PBEsol ΔSCF on r²SCAN+rVV10 geometries predicts that a Ni atom (in C5H5Ni; bonded to 5 C, and to 3 Si of the surface) of the adsorbed product of the step Si-H* + NiCp2 → Si-Ni(C5H5)* + CpH on hydrogen-passivated Si(100)-2×1 surface with a single H on every dimer atom (adsorbed at an areal density of 0.85/nm²) (remark: its lab check passed, but had no case like this; its calibration, in a metal, may not carry over; the product may have lower forms; less sure for a transition metal in a compound) has a core-level Ni 2p3/2 binding energy (from the vacuum level of the adsorbate-free surface, calibrated to one measured line) of 858.03 eV.